Task: estimate the revPBE+D3(BJ) result for AuIn (No. 123) (+2% strain applied along the [001] axis).
Answer: mean density of states in a window of roughly ±0.2 eV centred on EF 0.282 states/eV per atom, strain energy per atom 3.129 meV per atom and uniaxial normal stress (compression negative) 2.386 GPa

Task: estimate the PBE result for In₃Sn₂ (No. 69) (+0.8% biaxial strain parallel to (001)).
Answer: mean density of states in a window of roughly ±0.2 eV centred on EF 0.509 states/eV per atom

Task: estimate the PBE result for MgAl2 (P-3m1) (on the lattice of CdAl2) (remark: doubtful).
Answer: mean density of states in a window of roughly ±0.2 eV centred on EF 0.358 states/eV per atom

Q: What does LAK give for C₄FeZn₃ (No. 71) (pressurized to 12 GPa)?
A: The mean density of states in a window of roughly ±0.2 eV centred on EF is 0.315 states/eV per atom.

Task: estimate the r2SCAN result for AgAl₅MoW (No. 123) (+1.2% biaxial strain parallel to (100)).
Answer: mean density of states in a window of roughly ±0.2 eV centred on EF 0.138 states/eV per atom, strain energy per atom 3.203 meV per atom and average in-plane stress (σxx + σyy)/2 (tensile > 0) 2.786 GPa

Task: estimate the MS2 result for AgBi₂In (No. 71) (+1% biaxial strain parallel to (001)).
Answer: mean density of states in a window of roughly ±0.2 eV centred on EF 0.500 states/eV per atom and average Fermi velocity 8.465 10⁵ m/s

Task: estimate the LDA result for ordered InP₀.₅Sb₀.₅ (No. 156).
Answer: mean density of states in a window of roughly ±0.2 eV centred on EF 0.056 states/eV per atom

Task: estimate the LDA result for Al₂As₃Ga₃N₂ (No. 160).
Answer: mean density of states in a window of roughly ±0.2 eV centred on EF 0.068 states/eV per atom

Q: What does PBE+D3 give for ordered Sn₀.₁Ge₀.₉ (No. 44) (pressurized to 4 GPa)?
A: The mean density of states in a window of roughly ±0.2 eV centred on EF is 0.020 states/eV per atom.

Task: estimate the PBEsol result for Ba₂O₆TaTi (No. 123) (-3% biaxial strain parallel to (110)).
Answer: mean density of states in a window of roughly ±0.2 eV centred on EF 0.208 states/eV per atom and average in-plane stress (σxx + σyy)/2 (tensile > 0) -13.27 GPa

Q: What does PBEsol give for ordered Ta₀.₅Nb₀.₅N (No. 123)?
A: The mean density of states in a window of roughly ±0.2 eV centred on EF is 0.395 states/eV per atom and the average Fermi velocity is 8.756 10⁵ m/s.

Task: estimate the PBEsol result for Hf₂N₄NbTi (No. 160) (-2% biaxial strain parallel to (0001)).
Answer: mean density of states in a window of roughly ±0.2 eV centred on EF 0.336 states/eV per atom and average in-plane stress (σxx + σyy)/2 (tensile > 0) -10.38 GPa